| Compound | Symmetry | System | Theory | Remark | Result | observed |
|---|---|---|---|---|---|---|
| In2AlGaN4 | Pm | - | PBE | - | avg. distance from Ga to its 4 NNs 2.001 Å; avg. distance from Al to its 4 NNs 1.943 Å | - |
| Sn2Si4C3Ge3 | P3m1 | In substituting for Sn (4-fold site), 1 in 6 | r2SCAN | - | lattice parameter a 3.641 Å; c-axis length 18.25 Å; mean dopant-site bond length (CN = 4) 2.278 Å; relative change in volume per atom -0.435 % | - |
| W2MoTe4Se2 | - | sheet | PET-MAD-S 1.6+D3(BJ) (machine-learned potential) | - | formation energy -0.22 eV per atom | - |
| Ga4AlP5 | Imm2 | - | PET-MAD-S 1.6 (machine-learned potential) | - | lowest optical phonon frequency at Γ (imaginary shown as negative) 80.68 cm^-1 | - |
| tungsten sulfoselenide | - | sheet | HSEsol | - | calculated band gap E_g 2.31 eV | - |
| (1 1 0) Li3Cd surface | Fm-3m | film thickness 7.0 Å | PBEsol+D3 | - | calculated band gap E_g 0.00 eV | - |
| Mg2CdHgTe4 | Pm | neutral Mg vacancy (site 1 of 2), 32-atom cell | PBEsol | doubtful | net spin magnetisation per cell 0.367 Bohr magnetons; largest local magnetic moment (spin contribution) 0.028 Bohr magnetons | - |
| barium titanate | Pm-3m | - | PBE+U | - | calculated largest eigenvalue gap in the neighborhood of the Fermi level 2.207 eV; calculated energy gap between occupied and unoccupied states 2.207 eV | band gap 3.41 eV (thermal gap from high-temperature equilibrium conductivity (above 600 C), conductivity minimum vs PO2) |
| TaNbC | P3m1 | (11-20) surface, 7.8 Å film | PBEsol | - | vacuum work function 3.58 eV | - |
| MnAs | Pnma | (100) surface, 8.1 Å film | PBE | - | vacuum work function 4.80 eV | - |
| Nb2C | Pnma | (100) surface, 21.7 Å film | PBEsol | - | calculated band gap E_g 0.00 eV | bulk NbC0.5 (alloy, orthorhombic): band gap 0 eV (a metal, no gap) |
| Sc2InGaO6 | R3 | Sn-for-Ga substitution (SnGa), 1/4 substitution | r2SCAN | - | substitutional energy 2.59 eV | - |
| Si3GeO8 | Cmmm | neutral Si vacancy (VSi) (site 1 of 2), simulation box of 24 atoms | revPBE | doubtful: the moment doesn't fit the electron count, so bands are partly filled on this k-mesh | calculated largest eigenvalue gap in the neighborhood of the Fermi level 3.922 eV; calculated energy gap between occupied and unoccupied states 0.000 eV | - |
| (10-10) lithium thiogallate surface | P-3m1 | film thickness 12.2 Å | PW91 | doubtful: it includes the strain energy of another functional's geometry | surface energy γ 0.36 J m⁻² | - |
| Cd2PI | P3m1 | neutral P vacancy, 36-atom cell | revTPSS | doubtful: the moment doesn't fit the electron count, so bands are partly filled on this k-mesh | net spin magnetisation per cell 0.750 Bohr magnetons; largest local magnetic moment (spin contribution) 0.057 Bohr magnetons | - |
| Cs3BiAs2F18 | P-3 | - | LDA | - | effective mass of electrons 2.17 m_e | - |